When a neutral N vacancy in K2TiWN4 (I-4) (40-atom cell) is calculated with DFT (PBEsol), the cell spin magnetic moment is 0.979 μB and the highest spin magnetic moment among all atomic sites is 0.127 μB.

When Sr2MgSn (Fm-3m, cubic) is calculated with DFT (r2SCAN), the lattice parameter along the a axis is 8.128 Å, the mass density is 3.937 g/cm3, the mean nearest-neighbour (NN) spacing is 3.519 Å and the separation of the closest pair of atoms is 3.519 Å.